Calculations on a Zn atom (bonded to 4 O; to 5 O without the defect; 2.67 Å from the defect) at an O vacancy (charge +2; the missing O was bonded to 2 In and 1 Zn; nearest metals In at 2.2 Å, Ga at 2.4 Å, Zn at 2.7 Å, Ga at 3.0 Å and In at 3.0 Å) in a-InGaZnO$_{4}$ with r²SCAN (remark: such values missed their lab check; a learned potential made the glass) yield a ⁶⁷Zn NMR quadrupolar coupling parameter C_Q of -22.8 MHz and a η$_{Q}$ of 0.88.